Computed values

Calculations on Co8OsO4(SO4)7 [Pm, no. 6] with r2SCAN+U yield a density of 4.24 g/cm³.
Calculations on Ca3Hf2O7 [Cmc2_1, no. 36] with DFT-r2SCAN yield a density of 6.13 g/cm³, an energy above competing phases of 20 meV/atom and a cohesive energy of 6.80 eV/atom.
Calculations on Ba3SrO4 [R-3m, no. 166] with DFT-r2SCAN yield a density of 5.79 g/cm³, an energy above competing phases of 18 meV/atom and a cohesive energy of 5.20 eV/atom.
Calculations on CoGeTeO6 [P42nm] with r2SCAN+U yield a density of 6.31 g/cm³ and an energy above competing phases of 10 meV/atom.